Computed values

Formula & Space group & Case & Functional & Substitution energy [eV] \\
\hline
tetragonal La$_2$AgCu$_3$Al$_4$ & P-4m2 & point defect Pt$_\text{Ag}$, 1 in 4 & HSE & -2.2 \\